## NiIrTiSc (space group F-43m, #216), (110) surface, 8.8 Å film
GGA-PBEsol results
surface energy: 1.63 J/m2